Simulation summary

Calculations on a C atom (in a molecule with no bond to the surface; bonded to 3 H and C) of intact adsorbed BuOH on α-cristobalite SiO2(101) with 4.9 single silanols per nm² (coverage 0.61 per nm²) with r²SCAN ΔSCF on r²SCAN+rVV10 geometries (remark: not checked against measurements) yield a core-level C 1s binding-energy shift (relative to C bonded to 3 H and C in gaseous BuOH) of -0.15 eV, an initial-state part of the C 1s shift (relative to C bonded to 3 H and C in gaseous BuOH) of 0.47 eV and a final-state (screening) part of the C 1s shift (relative to C bonded to 3 H and C in gaseous BuOH) of -0.62 eV.